{"compound": "rhombohedral Zr2Ti3N5", "space_group": "R-3m, No. 166", "system": "at 6 GPa", "method": "DFT (PBEsol)", "a-axis length [Å]": 3.059, "lattice constant c [Å]": 37.40, "ρ [g/cc]": 6.509, "average nearest-neighbour interatomic distance [Å]": 2.141, "minimum first-shell distance around Ti [Å]": 2.118, "longest center-to-vertex distance in the Ti coordination polyhedron [Å]": 2.120}
{"compound": "hexagonal Ta2NbN3", "space_group": "P-62m, No. 189", "system": "+1% [0001] uniaxial strain", "method": "DFT (PBE)", "density of states N(E) averaged over approximately E_F ± 0.4 eV [states/eV per atom]": 0.107}